{"compound": "tetragonal Be₂Ir", "space_group": "P4/nmm", "method": "PBEsol", "density [g/cm³]": 11.78, "states at Fermi level [per eV per atom]": 0.39}
{"compound": "trigonal CuSe₂Y", "space_group": "P3m1", "measured": "CuSe2Y (trigonal, P-3): density 5.57 g/cm³ (X-ray)", "method": "r2SCAN+rVV10", "density [g/cm³]": 5.66, "energy above competing phases [meV/atom]": 14, "cohesive energy [eV/atom]": 4.89}
{"compound": "monoclinic NaO₈Pa₂Ta", "space_group": "C2", "method": "r2SCAN+rVV10", "density [g/cm³]": 8.94, "cohesive energy [eV/atom]": 7.24}
{"compound": "KCuZrTe3", "space_group": "Cmcm", "method": "r2SCAN", "density [g/cm³]": 5.35, "energy above competing phases [meV/atom]": -33, "cohesive energy [eV/atom]": 3.83}
{"compound": "trigonal P₂RaZn₂", "space_group": "P3̄m1", "method": "r2SCAN", "density [g/cm³]": 6.04, "energy above competing phases [meV/atom]": 63, "cohesive energy [eV/atom]": 2.94}
{"compound": "Rb3VO(CO3)(O2)2", "space_group": "Cm", "method": "r2SCAN", "density [g/cm³]": 3.45, "energy above competing phases [meV/atom]": 51, "cohesive energy [eV/atom]": 4.67}
{"compound": "MgZnO2", "space_group": "F-43m", "method": "r2SCAN+rVV10", "density [g/cm³]": 4.31, "energy above competing phases [meV/atom]": 82, "cohesive energy [eV/atom]": 4.56}
{"compound": "Li2CaGeO4", "space_group": "I-42m", "method": "PBEsol", "density [g/cm³]": 3.68}